First-principles data

| Formula | Symmetry | Case | Method | Adsorption energy of whole CH4 in r2SCAN [eV] |
|---|---|---|---|---|
| chalcopyrite SnCdAs$_2$ | - | (110)-oriented surface | r2SCAN | -0.09 |
| Ti5Ru | P4/mmm | (001) surface | r2SCAN | -0.10 |
| Sn$_2$Ni$_4$Sr | I4/mcm, tetragonal | (100)-oriented surface | r2SCAN | -0.20 |
| Heusler AlAu$_2$Sc | - | (211)-oriented surface | r2SCAN | -0.35 |
| B2 AlRu | Pm$\bar{3}$m, cubic | (110)-oriented surface | r2SCAN | -0.12 |
| L12 MnPt3 | Pm-3m | (111) surface | r2SCAN | -0.08 |
| MnNi2 | I41/amd | (116) surface | r2SCAN | -0.06 |
| InCe$_2$O$_2$ | I4/mmm, tetragonal | (103)-oriented surface | r2SCAN | -0.17 |